Simulation summary

1. Hg2GeS4 (P-42m), temperature: 300: r²SCAN r2SCAN BTE 4ph share of heat-carrying phonon scattering at T = 300 K 27 %, mean free path above which phonons carry half of the heat at 300 K (Boltzmann transport, r²SCAN) 21.0 nm